Simulation summary

Crystal; Space group; System; Theory; Remark; Result
L10 AuCu; -; -; DFT (LDA); -; "density of states within about 0.2 eV of the Fermi level 0.306 states/eV per atom; mean Fermi velocity 10.66 10⁵ m/s"
(110)-oriented CsCl-type PdAl surface; -; d_slab = 12.9 Å; DFT-PBEsol; -; density of states within about 0.2 eV of the Fermi level 0.344 states/eV per atom
C2 Ni1 Y1; #38; -; DFT-r2SCAN; -; "density of states within about 0.2 eV of the Fermi level 0.282 states/eV per atom; mean Fermi velocity 3.925 10⁵ m/s"
(001)-oriented ordered MnSi0.5Ge0.5 surface; #4; d_slab = 9.2 Å; DFT-r2SCAN; -; "density of states within about 0.2 eV of the Fermi level 0.448 states/eV per atom; spin polarisation near the Fermi level -20.38 %; largest spin moment on one atom 3.329 μB"
(110)-oriented Co1 Fe2 Ni1 surface; #123; d_slab = 8.1 Å; BLYP; doubtful: the cells may differ in a second way, such as a distortion that only some of them made, so their differences needn't come from the stated change; "density of states within about 0.2 eV of the Fermi level 0.815 states/eV per atom; spin polarisation near the Fermi level -59.53 %; largest spin moment on one atom 2.910 μB"
Fe1 Ge4 Mn1; #97; -; DFT-PBEsol; -; "density of states within about 0.2 eV of the Fermi level 0.543 states/eV per atom; spin polarisation near the Fermi level -23.63 %; largest spin moment on one atom 1.361 μB"
kotulskite (PdTe); P63/mmc; (11-20) surface, 10.5 Å film; DFT-PBE; -; density of states within about 0.2 eV of the Fermi level 0.570 states/eV per atom
Ga; Cmce; (010) surface, 3.9 Å film; DFT-PBE; doubtful; density of states within about 0.2 eV of the Fermi level 0.370 states/eV per atom
(001)-oriented rock-salt CdSe surface; -; d_slab = 14.2 Å; DFT-PBEsol; doubtful; density of states within about 0.2 eV of the Fermi level 0.165 states/eV per atom
(010)-oriented Mo1 Nb1 W1 surface; #42; d_slab = 9.0 Å; DFT-PBE; -; density of states within about 0.2 eV of the Fermi level 0.740 states/eV per atom
(10-10)-oriented Bi1 In1 surface; #194; d_slab = 3.6 Å; PBE+D3(BJ); doubtful; density of states within about 0.2 eV of the Fermi level 0.500 states/eV per atom
(110)-oriented Mo surface; #229; d_slab = 19.9 Å; DFT-PBEsol; -; density of states within about 0.2 eV of the Fermi level 0.704 states/eV per atom
Cu2Al3; P-3m1; -; DFT-PBE; -; density of states within about 0.2 eV of the Fermi level 0.285 states/eV per atom
(11-20)-oriented Al2 I1 La2 surface; #194; d_slab = 6.5 Å; r2SCAN+SOC; -; density of states within about 0.2 eV of the Fermi level 0.784 states/eV per atom
Al; -; thin (0001)-oriented layer, about 12 Å thick, with germanium in place of the outermost aluminum; DFT-PBEsol; doubtful; density of states within about 0.2 eV of the Fermi level 0.407 states/eV per atom
(10-10)-oriented ordered Zr0.5Ti0.5 surface; #164; d_slab = 7.9 Å; optB86b-vdW; -; density of states within about 0.2 eV of the Fermi level 1.483 states/eV per atom